First-principles data

Ni3Si on Si(001), with segregated N; r2SCAN with HSE06 band edges (remark: this method failed its lab check); n-type Schottky barrier: 0.62 eV; p-type Schottky barrier: 0.50 eV
ZnO(101̄0) contacted by V₄As₃; DFT-r2SCAN; interfacial energy per unit area (γ_int): 0.94 J/m^2
Fm3̄m NdSe(100)/F4̄3m ZnS(110); r2SCAN+rVV10 with HSE06 band edges (remark: this method failed a lab check: a barrier's change between two metals on one substrate; 4f levels left out); n-type Schottky barrier: 0.76 eV; p-type Schottky barrier: 2.65 eV
Cm ScAl₃N₄(010) [wurtzite (11-20)]/Pca2₁ Bi₂MoO₆(120) heterostructure; r2SCAN+rVV10 with HSE06 band edges; valence band offset of ScAl₃N₄ with respect to Bi₂MoO₆: 0.98 eV; conduction band offset of ScAl₃N₄ with respect to Bi₂MoO₆: 2.98 eV
WSSe on MoTeS; r2SCAN+rVV10 with HSE06 band edges; conduction band offset of WSSe with respect to MoTeS: 1.365 eV
GaAs/AlP₀.₇₅As₀.₂₅ heterostructure (substrate: GaAs(001)); HSE06+SOC; conduction band offset of AlP0.75As0.25 with respect to GaAs: -0.247 eV; valence band offset of GaAs with respect to AlP0.75As0.25: 0.813 eV; theoretical energy gap of GaAs: 1.304 eV; theoretical energy gap of AlP0.75As0.25: 1.870 eV
Fm3̄m Co₂FeAl(100)/P4/nmm NdSF(001); r2SCAN+rVV10 with HSE06 band edges (remark: this method failed a lab check: a barrier's change between two metals on one substrate; 4f levels left out); n-type Schottky barrier: -0.06 eV; p-type Schottky barrier: 2.11 eV
Cmcm ScGe₂(010)/Cmc2₁ SrBi₂Ta₂O₉(100) junction; r2SCAN+rVV10 (remark: this method failed a lab check: work of separation); W_sep: 2.43 J/m^2
Ru(0001)/tetragonal zirconia-structured ZrO₂(001) interface; r2SCAN+rVV10; film–substrate separation: 1.79 Å
a-HfO₂ with a largely disordered Cd₃Pt metal gate, with 4.5 O/nm² at the interface; DFT-r2SCAN (remark: a learned potential made the glass); separated-electrode WF: 5.219 eV
Ge(110) contacted by Ti₃Pt; DFT-r2SCAN; interfacial energy per unit area (γ_int): 0.22 J/m^2
F4̄3m CdS(110)/I4̄2d ZnSnAs₂(110) junction; r2SCAN+rVV10; W_sep: 1.31 J/m^2; minimum film–substrate interatomic distance: 2.35 Å; interfacial dipole step Δ_dip: 0.14 eV
Ge(110) contacted by Nb₃Te; r2SCAN with HSE06 band edges (remark: this method failed its lab check); n-type Schottky barrier: 0.70 eV; p-type Schottky barrier: -0.05 eV
interface between a-Si₀.₈Zr₀.₂O₂ and WS₂ monolayer; r2SCAN with hybrid band edges (remark: a learned potential made the glass; this method failed its lab check); conduction band offset of Si₀.₈Zr₀.₂O₂ with respect to WS₂: 2.551 eV; valence band offset of WS₂ with respect to Si₀.₈Zr₀.₂O₂: 4.341 eV
Ge→C substitution at the TiGe₂(010)/Ge(001) junction interface, 1.24 × 10¹⁴ atoms per square centimeter; DFT-HSE06 (remark: another sort of site lies lower; an idealized interface; the same calculation in r2SCAN failed its lab check); Schottky barrier height for electrons: 0.53 eV; Φ_Bp: 0.22 eV
R3̄m PdCoO₂(0001)/Pnma Sn₂S₃(001) junction; r2SCAN+rVV10; shortest distance across the interface: 2.26 Å; interface dipole (ID): -0.35 eV
AlGaN₂(0001) contacted by Ag; DFT-r2SCAN; interfacial energy per unit area (γ_int): 1.69 J/m^2
Zr2Pd on GaP(110); r2SCAN with HSE06 band edges (remark: this method failed its lab check); n-type Schottky barrier: 0.96 eV; p-type Schottky barrier: 1.28 eV
P63/mmc Re(0001) on Im-3m Ta(110); r2SCAN+rVV10; W_sep: 5.65 J/m^2; shortest distance across the interface: 2.58 Å; Φ(Re) − Φ(Ta): 0.22 eV
a-Al₂O₃ with a largely disordered CaW metal gate, with 2 O/nm² at the interface; DFT-r2SCAN (remark: a learned potential made the glass); separated-electrode WF: 2.864 eV; work of adhesion W_ad for rigid separation: 3.345 J/m^2
InAs(110) contacted by TiSi; r2SCAN with HSE06 band edges (remark: this method failed a lab check: a barrier's change between two contacts on one III–V crystal; this method failed a lab check: a barrier's change between two nitrides or other such compounds on Si or Ge); n-type Schottky barrier: -0.38 eV; p-type Schottky barrier: 0.63 eV
I4₁/amd YSi₂(001)/I4̄2d SiO₂(001) junction; r2SCAN+rVV10; shortest distance across the interface: 1.71 Å; interface dipole (ID): -1.79 eV
F4̄3m CdTe(100)/C2/m Al₂O₃(100) junction; r2SCAN+rVV10; W_sep: 0.30 J/m^2; shortest distance across the interface: 2.68 Å; interface dipole (ID): 0.66 eV
As in place of Ge or Si at the interface of PtSi(110) on Si0.5Ge0.5(111), 1.25×10¹⁴ per cm²; DFT-r2SCAN (remark: a nearly equal site gives another shift; a lone dopant may differ; an idealized interface; this method failed its lab check); relative energy (Ge site in bulk-like Si₀.₅Ge₀.₅ vs. main interface site): 0.88 eV; relative energy (Si site in bulk-like Si₀.₅Ge₀.₅ vs. main interface site): 0.93 eV; energy at the Ge site in the sixth atomic layer of Si₀.₅Ge₀.₅ relative to the main interface site: 0.65 eV; ΔE vs. main interface site (Ge site, 3rd atomic layer of Si₀.₅Ge₀.₅): 0.33 eV; energy with respect to the main interfacial site when replacing silicon in the first atomic layer of Si₀.₅Ge₀.₅: 0.02 eV; energy with respect to the main interfacial site when replacing germanium in the first atomic layer of Si₀.₅Ge₀.₅: 0.00 eV